Calculations on the La2Mn4GeSiC2 (100) surface (Amm2, no. 38) with DFT (r2SCAN) yield an E_surf of 1.62 J/m^2.
With r2SCAN+rVV10, we obtain for Sc2SbTe5 (C2/m, no. 12) a mass per unit volume of 5.63 g/cm³, an energy relative to competing phases of 19 meV atom⁻¹ and a cohesive energy (E_coh) of 3.89 eV per atom.